Calculated properties

Calculations on the reaction MoOCl4(g) + 4 SiHCl3(g) + 3 H2(g) → MoSi2(s) + SiCl4(g) + SiCl3OH(g) + 9 HCl(g) with optB88-vdW//rev-vdW-DF2 (remark: this method missed its lab check, putting depositions too far uphill) yield an electronic reaction energy of 3.11 eV, a reaction free energy with each gas at 1 bar (200 °C) of 1.28 eV, a reaction free energy with each gas at 1 bar (300 °C) of 0.89 eV and a reaction free energy with each gas at 1 bar (400 °C) of 0.50 eV. Calculations on the reaction hfac* + CH3CH2OH* → Hhfac* + CH3CH2O* on Ru(0001) (Hhfac: hexafluoroacetylacetone (enol), hfac: hexafluoroacetylacetonate) with harmonic transition-state theory on RPBE//rev-vdW-DF2 (remark: no saddle was found on the path) yield a log10 of the backward rate constant in s⁻¹ (300 °C, per site at unit coverages) of 9.6. With DD-PBE0 + transition-state theory with r2SCAN prefactors, we obtain for oxygen vacancy in low-density amorphous InGaZnO4 (5.53 g/cm³) (number of atoms: 168, sample index: 8) (remark: a learned potential made the glass; not checked against measurements) an activation energy of the defect's diffusivity (charge +2, 100 to 400 °C) of 1.22 eV and a log10 of the diffusivity's Arrhenius prefactor in cm²/s (charge +2, 100 to 400 °C) of -2.7. With PBEsol on r2SCAN+rVV10 geometries, we obtain for perovskite SrTiO3 with 2 La for Sr and 2 Sc for Ti in 8 formula units (one quasi-random cell, stress-free, space group Cc, pseudocubic axes a ≤ b ≤ c) (remark: not checked against measurements) a mean Born effective charge of O along a of -2.97 e, a mean Born effective charge of O along b of -2.97 e and a mean Born effective charge of O along c of -2.96 e. Calculations on the reaction O-H* + Al(iBu)3 → O-Al(iBu)2* + isobutane (Al(iBu)3 = triisobutylaluminium) on methylated a-SiO2 representing SiOCH, with surface densities of 2.8 nm⁻² for Si-CH3 and 1.4 nm⁻² for OH (in-plane cell area 1.45 nm²) with HSE06-D3(BJ)//r2SCAN+rVV10 (remark: not checked against measurements; one patch of a glass that a learned potential made; the slab may have a lower form) yield a reaction energy (from the separated reactants to the adsorbed products) of -2.85 eV, a reaction energy (from the separated reactants to the separated products) of -2.43 eV and a desorption energy of the gaseous product of 0.42 eV. Calculations on the reaction Si-H* + SiMe3(NMe2) → Si-SiMe3* + HNMe2 (ligand exchange on a hydrogen-ended surface) on Si(100) (2×1) surface with two H per dimer, one on each dimer atom (in-plane supercell area 1.18 nm²) with rev-vdW-DF2//r2SCAN+rVV10 (remark: not checked against measurements) yield an activation barrier (from the adsorbed state) of 1.15 eV, a transition-state energy (relative to the separated reactants) of 0.70 eV, a reverse barrier (from the adsorbed products) of 0.95 eV and an overall barrier (largest rise from any state to a later one, desorption included) of 1.15 eV. With scalar-relativistic r2SCAN, we obtain for the Cr–Zn pair (neutral atoms, isolated) (b = 0 trajectory on the lowest electronic state found, as a function of relative translational energy) (remark: not checked against measurements) a distance of closest approach (at 1 eV) of 2.002 Å, a distance of closest approach (at 3 eV) of 1.803 Å, a distance of closest approach (at 10 eV) of 1.524 Å, a distance of closest approach (at 30 eV) of 1.252 Å, a distance of closest approach (at 100 eV) of 0.972 Å and a distance of closest approach (at 300 eV) of 0.735 Å. With HSE06-D3(BJ)//r2SCAN+rVV10, we obtain for the reaction MoCl5 → MoCl4* + Cl* at a full inhibitor layer of acetylacetone (enol) (bound by Hacac + OH* → C5H7O2* + H2O; 2.0 per nm²) on amorphous TiO2 with 4.1 OH/nm² (in-plane cell area 1.46 nm²) (remark: not checked against measurements; in the adsorbed product the ligand only bridges to the surface; one patch of a glass that a learned potential made) a reaction energy (from the separated reactants to the adsorbed products) of -1.42 eV.